clean TiN(100), reaction EtI → C2H4I* + H* (by C-H scission, with the H going to the surface's N; EtI = iodoethane), 1.16 nm² supercell
functional: r²SCAN+rVV10
Bader charge of the reacting Ti atom at the transition state: 1.85 e
Bader charge of the reacting N atom at the transition state: -1.74 e
Bader charge of the reacting C atom at the transition state: -0.43 e
Bader charge of the reacting H atom at the transition state: 0.36 e